compound, symmetry, system, method, remark, result
CH2NC(ads) → CHNC(ads) + H(ads) on the Mo(111) surface, -, -, rev-vdW-DF2, this method missed its lab check, activation energy (E_a) relative to the adsorbed reactant state 0.39 eV
a-SiO2 with a surface OH coverage of 4.1 per nm², -, "reaction pyrrole → NC4H4* + H* (by N-H scission, opening one of the surface's Si-O bonds), 1.45 nm² of surface per supercell", r2SCAN+rVV10, this method missed its lab check on barriers; one patch of a glass that a learned potential made; the adsorbed and transition states count from slightly different forms of the surface; the slab has a lower form, activation barrier relative to the adsorbed state 2.20 eV
a-InGaO (In:Ga = 1:5), -, "Ga atom (neighbours O at 1.82, 1.88, 1.88 and 1.88 Å; nearest metal Ga at 3.02 Å; 4.72 Å from the defect) at an O vacancy holding one H (charge 0; as H on metal; the missing O was bonded to 1 In and 2 Ga; nearest metals Ga at 1.9 Å, In at 2.1 Å, Ga at 2.1 Å, Ga at 3.1 Å and Ga at 3.6 Å)", LAK on r2SCAN geometries, a learned potential made the glass; this form is never the stable one in HSE06, s-channel spin population in the atom's projector augmented-wave sphere 0.006 electrons; n_p↑ − n_p↓ within the atomic PAW sphere 0.006 electrons; d spin density integrated over the atom's PAW sphere 0.002 electrons
organosilicate glass (SiCOH) with 25% of the bridging O atoms replaced by CH2 (Si32C16O48H32 supercell), -, "reaction Si-C + NH3 → Si-NH2 + H-C of one molecule with one Si-C bond, in the reacted structure, from one site chosen for its low-lying saddle point, scissile bond 1.88 Å, target Si with a first shell of 1 O and 3 C, leaving C with 2 H and 2 Si at 103°, 112° and 120° to the scissile bond", r2SCAN+rVV10, the glass is a bond-switching model, "Si···C separation of the attacked centre and the leaving atom 3.37 Å; Si–N distance (attacked atom to the molecule's N) 1.70 Å; N–H distance (N from the molecule, H the transferred atom) 2.57 Å; r(leaving C···transferred H) 1.09 Å"
V_O in a-InGaZnO4, -, "E_F at CBM, ½O2 as reference state, 168-atom structure no. 5", DD-PBE0, a learned potential made the glass; not checked against measurements; corrected for the glass's own relaxation, "E_form,min + E_mig (long-range), charge +2 4.39 eV"
Si(100) 2×1 with both atoms of every dimer bearing one Cl, -, "etch step (*Si)2(*SiCl)Si• + Br2(g) → (*Si)2(*SiCl)SiBr + Br(g) (the dangling bond taking Br from Br2), periodic surface cell, 1.18 nm² in area", RPBE//r2SCAN+rVV10, not checked against measurements, product desorption energy 0.11 eV
surface-bound CO on the mixed Al/Sc-terminated (111) plane of Al3Sc, -, slab area 1.16 × 10⁻¹⁴ cm² per cell, rev-vdW-DF2, at best metastable in rev-vdW-DF2, eΦ at an adsorbate coverage of 0.9 per nm² 4.65 eV; mean Bader charge per adsorbate at 0.9 per nm² -0.36 e; eΦ at an adsorbate coverage of 12.1 per nm² 5.89 eV; eΦ at an adsorbate coverage of 13.8 per nm² 5.93 eV; mean Bader charge per adsorbate at 13.8 per nm² -0.46 e
one H2 molecule on free-standing graphene with a six-atom hole (one ring), -, dissociated and chemisorbed, HSE06-D3(BJ) on r2SCAN+rVV10 geometries, "one such state, which may not be the lowest", size of the largest atomic moment that opposes the main one (in its PAW sphere) 0.57 μB; size of the largest atomic moment (in its PAW sphere) 0.57 μB
H interstitial in amorphous In-Sn-Zn-O (In:Sn:Zn = 3:1:2), -, "145-atom supercell, sample 4", r2SCAN + transition-state theory, "a learned potential made the glass; the activation energy is too high, to judge by measurements", "log10 D (cm²/s) at 100 °C, q = +1 -16.5; log10 D (cm²/s) at 200 °C, q = +1 -13.5; log10 D (cm²/s) at 300 °C, q = +1 -11.5; log10 D (cm²/s) at 400 °C, q = +1 -10.1"
thermal atomic layer deposition of RuAl from RuO4 followed by AlH(CH3)2 on the Al-terminated RuAl(100) surface, -, "doses: 10 Pa for 2 s then 100 Pa for 10 s, with 5 s purges", a mean-field microkinetic model on optB88-vdW//rev-vdW-DF2 (worse than guessing on published processes), "this model missed its lab check; saturation is unsure, as dense layers rebuild the surface; no growth of RuAl, with solid Al2O3 favoured; that may be false, as this functional puts deposition too far uphill", net number of Al atoms deposited per unit area per cycle at 200 °C 0.00 atoms/nm²; net number of Ru atoms deposited per unit area per cycle at 200 °C 0.00 atoms/nm²
cluster of 3 Ag atoms on the bare (0001) surface of α-Al2O3, -, most favorable stacked or standing-up configuration, r2SCAN+rVV10, -, "minimum Ag–Ag distance within the cluster 2.61 Å; closest contact with a surface O atom 2.32 Å; net Bader charge of the cluster 0.02 e; cluster-projected net spin moment, Hirshfeld scheme 0.7 μ_B; cluster adhesion energy referenced to the unrelaxed gas-phase cluster in its supported shape (positive means bound) 2.34 eV"
the aqueous oxidation of the Si-Si bond of SiH2(SiH3)-SiH3 (a cluster model of silicon) by ClO⁻, -, "3 further explicit waters, etchant at 1 mol/L, an alternative to the lowest path found, one-step oxidation", LC-ωPBE-D3(BJ)/SMD//B3LYP-D4, this method missed its lab check, largest free energy barrier at 25 °C measured from the reactants or any preceding minimum 84.0 kJ mol⁻¹
tetragonal (P42/nmc) Hf0.5Zr0.5O2 with Ce on 6.25% of the cation sites, -, "clamped to the polar phase's (111) plane at 0% biaxial strain, in its own lowest orientation, one quasi-random Hf15Zr15Ce2O64 cell", r²SCAN, not checked against measurements, theoretical energy gap (counting any defect levels) 2.69 eV
RhTi2, "I4/mmm, tetragonal", -, r²SCAN, not checked against measurements, "(ħω_p,a)² 18.8 eV²; squared Drude plasma frequency (ħω_p)² along c 10.5 eV²"
H interstitial in amorphous In-Ga-Zn-O (In:Ga:Zn = 2:3:1), -, "q = -1, d(H–In) = 1.72 Å, d_min(H···O) = 2.59 Å", r²SCAN, a learned potential made the glass; this method's wavenumbers just missed their lab check, highest harmonic vibrational frequency of H 1773 cm-1; Bader charge of H -0.33 e
beta-Si3N4, "P6_3/m, hexagonal", "substitutional B on the Si site neighboring antisite Si on the N sublattice, charge +2, C1 symmetry, local vibrational mode: the 2nd highest of 2, in a phonon gap", r²SCAN, "its lab check passed, but had no case like this; may lie within the host's longitudinal optical band", harmonic vibrational frequency shift on substituting ¹⁰B for the defect's ¹¹B 3.6 cm-1
t-phase ZrO2 (space group P42/nmc) with 6.25 cation% Si, -, "+1% biaxial strain relative to the polar phase's (001) plane, lowest-energy orientation for this phase, one Zr30Si2O64 SQS cell", GGA-PBEsol, "not checked against measurements; the tetragonal cell is distorted, and is tetragonal only on average", mean electronic dielectric constant 5.32
gaseous Mg(OEt), -, name: ethoxomagnesium, ωB97X-D3(BJ), -, net atomic charge of magnesium in the Hirshfeld scheme 0.42 e; Hirshfeld fragment charge of the ethoxido ligand -0.42 e; Hirshfeld atomic spin population of magnesium 0.97; Hirshfeld spin population ρ_s(OEt) 0.03
"(Be, O)-codoped rock-salt GaN with 4.17% of the cations replaced by Be and 4.17% of the anions by O", -, "unstressed, disorder represented by a single Ga46Be2N46O2 quasirandom cell", r2SCAN+rVV10, -, V/N_cation 18.60 Å^3
vapor-phase elimination of atomic Br from GeFBr2 to give GeFBr, -, -, PBE0-D3(BJ)//ωB97X-D3(BJ), not checked against measurements, "bond strength (BDE, 0 K) 1.46 eV"
V5P3, "P6_3/mcm, hexagonal", -, rev-vdW-DF2, not checked against measurements, "ΔH_f(298 K) from V(s) and P(s, black), harmonic approximation -0.797 eV per atom"
twofold-coordinated O with a dangling bond (bonded to two Hf) near the a-HfO2/monolayer-WS2 interface, -, distance from interface 1 into the amorphous HfO2: 1.2 Å, HSE06+D3(BJ), one site in one model; one charge is only metastable; the glass itself may hold the carrier; this method missed its lab check, "defect level (+1/-1) above the valence band edge of monolayer WS2 -0.15 eV; transition level below conduction band of monolayer WS2 (+1/-1) 2.22 eV; Fermi level above the amorphous HfO2 VBM at which charge states +1 and -1 have equal formation energy 1.11 eV; E_c − E(+1/-1), amorphous HfO2 4.44 eV; defect level (0/-1) above the valence band edge of monolayer WS2 -0.38 eV; transition level below conduction band of monolayer WS2 (0/-1) 2.45 eV"
molybdenum–tungsten neutral-atom pair in isolation, -, lowest-lying electronic state obtained, scalar-relativistic r2SCAN, -, HOMO energy at 0.35 Å -5.48 eV; HOMO energy at 0.4 Å -2.15 eV; HOMO energy at 0.45 Å -2.82 eV; HOMO energy at 0.5 Å -2.83 eV; HOMO energy at 0.6 Å -2.69 eV; HOMO energy at 0.7 Å -2.75 eV
gas-phase dissociation GaCl(NMe2)2⁻ → GaCl(NMe2)⁻ + NMe2, -, -, ωB97M-V//ωB97X-D3(BJ), not checked against measurements, dissociation energy at 0 K 1.31 eV
gas-phase dissociative ionization e⁻ + ZnCl2(OMe2) → ZnCl2 + Me2O⁺ + 2 e⁻, -, -, ωB97M-V//ωB97X-D3(BJ), not checked against measurements, thermochemical reaction threshold ΔE(0 K) 10.46 eV
CHOH* → CH* + OH* on Ru(10-15), -, -, optB88-vdW//rev-vdW-DF2, the same calculation in rev-vdW-DF2 missed its lab check, activation energy (E_a) relative to the adsorbed reactant state 0.50 eV
"monoclinic (P21/c) HfO2 with Y on 12.5% of the cation sites, Ti on 6.25% of the cation sites and compensating vacancies on 3.12% of the O sites", -, "stress-free, one quasi-random Hf26Y4Ti2O62 cell", GGA-PBEsol, not checked against measurements, theoretical energy gap (counting any defect levels) 2.90 eV
transition state for gas-phase ligand exchange between Rh(CH2CHCH2)3 and Al(C2H5)3 to give Rh(CH2CHCH2)2(C2H5) and Al(CH2CHCH2)(C2H5)2, -, step 1 of the 2-step singlet mechanism, ωB97X-D3(BJ), -, imaginary-mode wavenumber (magnitude) 469 cm-1; Hirshfeld charge of the first reactant fragment 0.17 e
bare W(110) surface, -, "ordered monolayer of the amine C4H11N (R-NH2 → RNH2*, R = butyl), coverage 4.72 molecules nm⁻², 1 per surface cell", rev-vdW-DF2, this kind of calculation missed its lab check; such changes were mostly too negative, WF shift vs. uncoated substrate -2.94 eV
a-In–Ga–Zn–O with cation ratio In:Ga:Zn = 3:1:2, -, "O atom (neighbours Ga at 1.83 Å (which has 4 O), Zn at 1.98 Å (4 O), In at 2.16 Å (5 O), In at 2.57 Å (5 O); 3.87 Å from the defect) at an O vacancy (charge +2; the missing O was bonded to 3 In and 1 Zn; nearest metals Zn at 1.9 Å, In at 2.3 Å, In at 2.4 Å, In at 2.6 Å and In at 3.4 Å)", r²SCAN, such values missed their lab check; a learned potential made the glass; includes a lasting rearrangement of the glass, NQCC C_Q for ¹⁷O -3.74 MHz; asymmetry parameter of the nuclear quadrupole interaction 0.46
wurtzite AlN with Hf on 6.25% of the cation sites and compensating vacancies on 2.08% of the cation sites, -, "(0001) film at -2% biaxial strain, one quasi-random Al44Hf3N48 cell, single domain", r2SCAN+rVV10, not checked against measurements, "piezoelectric coefficient e33 1.28 C/m²; piezoelectric coefficient e31 -0.67 C/m²; piezoelectric coefficient e15 -0.47 C/m²; piezoelectric stress constant e31,f of a clamped thin film -1.05 C/m²"
the gas-phase dissociative electron attachment e⁻ + SF5 → SF4⁻ + F, -, -, B2GP-PLYP-D3(BJ)//ωB97X-D3(BJ), not checked against measurements, thermochemical reaction threshold ΔE(0 K) -0.05 eV